Formula  Space group  Method  Result
MgZrRuPt  F-43m  r²SCAN  Zr 4d electron count per atom (filled states) 3.0; band center ε_4d − EF of occupied Zr states -3.13 eV; Ru 4d electron count per atom (filled states) 7.7; band center ε_4d − EF of occupied Ru states -2.15 eV; Pt 5d electron count per atom (filled states) 9.0; band center ε_5d − EF of occupied Pt states -4.27 eV
Cs2RbNbTe4  I-42m  r2SCAN+rVV10  Te 5s electron count per atom (filled states) 1.8; centre of gravity of the occupied Te 5s states with respect to the top of the valence band -9.80 eV; Te 5p electron count per atom (filled states) 4.7; centre of gravity of the occupied Te 5p states with respect to the top of the valence band -1.18 eV
CuPt3O8  R-3m  r2SCAN+U+rVV10  Cu 3d electron count per atom (filled states) 9.1; band center ε_3d − EF of occupied Cu states -4.26 eV; Pt 5d electron count per atom (filled states) 7.5; band center ε_5d − EF of occupied Pt states -3.96 eV; O 2p electron count per atom (filled states) 4.8; band center ε_2p − EF of occupied O states -3.79 eV
Cd2TeO5  C2/c  r²SCAN  Cd 4d electron count per atom (filled states) 9.9; centre of gravity of the occupied Cd 4d states with respect to the top of the valence band -6.41 eV; Te 5s electron count per atom (filled states) 0.7; centre of gravity of the occupied Te 5s states with respect to the top of the valence band -9.75 eV; Te 5p electron count per atom (filled states) 1.2; centre of gravity of the occupied Te 5p states with respect to the top of the valence band -5.51 eV
NiRuRh  Imm2  r²SCAN  Ni 3d electron count per atom (filled states) 8.8; band center ε_3d − EF of occupied Ni states -1.99 eV; Ru 4d electron count per atom (filled states) 7.2; band center ε_4d − EF of occupied Ru states -3.28 eV; Rh 4d electron count per atom (filled states) 8.2; band center ε_4d − EF of occupied Rh states -3.48 eV
Ti2Ni2RhIrAl2  P-4m2  r²SCAN  Ti 3d electron count per atom (filled states) 2.9; centre of gravity of the occupied Ti 3d states with respect to the top of the valence band -2.73 eV; Ni 3d electron count per atom (filled states) 8.8; centre of gravity of the occupied Ni 3d states with respect to the top of the valence band -2.57 eV; Rh 4d electron count per atom (filled states) 8.4; centre of gravity of the occupied Rh 4d states with respect to the top of the valence band -3.43 eV
CaLa2CoO6  P-1  r2SCAN+U  La 5d electron count per atom (filled states) 1.2; centre of gravity of the occupied La 5d states with respect to the top of the valence band -2.21 eV; La 4f electron count per atom (filled states) 0.2; centre of gravity of the occupied La 4f states with respect to the top of the valence band -1.42 eV; Co 3d electron count per atom (filled states) 6.9; centre of gravity of the occupied Co 3d states with respect to the top of the valence band -3.29 eV
Ba3Pd3Ge  Cmcm  r²SCAN  Ba 5p electron count per atom (filled states) 6.0; band center ε_5p − EF of occupied Ba states -13.95 eV; Pd 4d electron count per atom (filled states) 9.5; band center ε_4d − EF of occupied Pd states -2.79 eV; Ge 4s electron count per atom (filled states) 1.7; band center ε_4s − EF of occupied Ge states -8.26 eV